First-principles data

Compound, Symmetry, Functional, Remark, ΔHf [eV/atom]
monoclinic WMoS₄, "C2/m, No. 12", PET-OMat-S (machine-learned potential), doubtful: it includes the strain energy of another functional's geometry, -0.83